First-principles data

With r2SCAN+rVV10, we obtain for tetragonal P42/nmc ZrO2 with Nd substituting 18.8% of the cation sites and charge-compensating vacancies on 4.69% of the O sites (stress-free, one quasi-random Zr26Nd6O61 cell) (remark: the tetragonal cell is distorted, and is tetragonal only on average; nearer to cubic than to tetragonal) an effective coordination number of Nd of 7.4, a mean bond length of Nd of 2.406 Å, an effective coordination number of Zr of 6.6, a mean bond length of Zr of 2.151 Å, an effective coordination number of O of 3.4 and a mean bond length of O of 2.177 Å.